Computed values

Q: What does mBEEF give for neutral antisite Al on the Ca sublattice (AlCa) in Ca-Mg-Ag-Al compound Ca2MgAg3Al4 in P-4m2 (cell size N_atoms = 30)?
A: The average DOS within approximately ±0.4 eV of the Fermi level is 0.411 states/eV per atom.

Task: estimate the SG4 result for a neutral B interstitial in PtNi5GeSi5 in Pm (24-atom cell).
Answer: average DOS within approximately ±0.4 eV of the Fermi level 0.339 states/eV per atom

Task: estimate the PBEsol result for the nickel vanadium phosphide Ni2VP3 in Pmc2_1.
Answer: average DOS within approximately ±0.4 eV of the Fermi level 0.453 states/eV per atom

Q: What does rVV10 give for Nb substituting for V in 1T-VSe2 in P-3m1 (1 in 9)?
A: The average DOS within approximately ±0.4 eV of the Fermi level is 0.695 states/eV per atom, the electron spin polarization in an energy window around E_F is 30.07 %, the net magnetic moment of the simulation cell (spin only) is 6.911 μ_B and the maximum site-projected spin moment is 0.961 μ_B.